Computed values

| compound | space group | case | method | remark | result |
|---|---|---|---|---|---|
| reaction HfO(OH)(g) + e⁻ → Hf(OH)⁺(g) + O⁻(g) + e⁻ | - | - | B2GP-PLYP-D3(BJ)//ωB97X-D3(BJ) | not checked against measurements | 0 K thermochemical threshold energy 12.56 eV |
| the transition state of the gas-phase abstraction Ni(tmeda)Cl2 + CH3 → Ni(CH3N(CH3)CH2CHN(CH3)CH3)Cl2 + CH4 | - | doublet path; tmeda: tetramethylethylenediamine | ωB97X-D3(BJ) | spin-contaminated | imag. freq. (abs. value) 1779 1/cm; Hirshfeld partial charge summed over the first reactant's atoms 0.01 e; summed atomic spin populations Σρ_spin of the reactant 1 fragment 1.52 |
| AlH(CH3)* on Al-terminated θ-CuAl2(001) precovered by CH3* at 6.8 nm⁻² | - | 1.46 nm² cell | optB88-vdW//rev-vdW-DF2 | the same calculation in rev-vdW-DF2 missed its lab check on clean surfaces; the surface itself rearranges; the layer rearranges into a higher form than its reference, and a lower one may exist | formation energy relative to Al(s) and CH4(g) 0.36 eV; coverage-induced change in adsorption energy from the clean surface (positive if weaker) 0.58 eV |
| low quartz (silica) | - | (As_Si–As_Si) defect complex, charge +1, spin 1/2, about C1 symmetry | PBEsol on HSE06 geometries | this charge is never the stable one | integrated spin density summed over all As sites 0.36 electrons; integrated spin density summed over all O sites 0.63 electrons; integrated spin density summed over all Si sites 0.02 electrons |
| otherwise H-terminated 4H-SiC(0001) with bilayer steps | - | reaction CH3* + H* → CH2* + H2(g) (elimination from an adsorbed fragment; the group's H leaves with the other site's H, and its C atom bonds to that site) at an atom of a step's edge and a top atom bonded to it (C-CH3 and Si-H), 2.62 nm² cell | transition-state theory on r2SCAN+rVV10 | not checked against measurements | log10 k (k in s⁻¹) at 1100 °C 0.8; log10 k (k in s⁻¹) at 1350 °C 2.8; log10 k (k in s⁻¹) at 1600 °C 4.2 |
| V_O near the SiO2/Si0.75Ge0.25(001) interface, Si0.75Ge0.25 strained to Si | - | 2.0 Å into the amorphous SiO2 from interface 1, total charge 0, reaction: Si-Si + H2O → Si-OH + H-Si | RPBE | one path at one site in one model; not checked against measurements | forward energy barrier 1.13 eV; reverse barrier 1.86 eV; reaction energy, ΔE -0.73 eV |
| monoclinic hafnium oxide | P2_1/c, No. 14 | Hg_Hf, net spin 1 μB at charge +1 and 0 μB at charge 0 | r2SCAN + one-dimensional multiphonon theory with HSE06 coupling | the host also self-traps holes; such values missed their lab check badly, and real capture can be far faster | direct NMP hole capture cross section, 300 K, charge state 0 2.3e-15 cm² |
| amorphous indium zinc oxide with an atomic In:Zn ratio of 1:3 | - | O atom (bonded to 1 In and 3 Zn; 3.23 Å from the defect) at an O vacancy holding two H (charge +2; as one H on metal and a hydroxyl; the missing O was bonded to 2 In and 2 Zn; nearest metals Zn at 1.8 Å, Zn at 2.3 Å, In at 2.5 Å, In at 2.6 Å and Zn at 2.8 Å) | DFT (r2SCAN) | not checked against measurements; a learned potential made the glass; without the cell's charged background, about 0.2 eV higher per unit of positive charge; with the core hole its sign may differ | initial-state contribution to the O 1s binding energy shift from the average over O atoms in the defect-free film 0.12 eV; O 1s binding energy shift in the initial-state approximation, relative to the same atom without the defect 0.01 eV |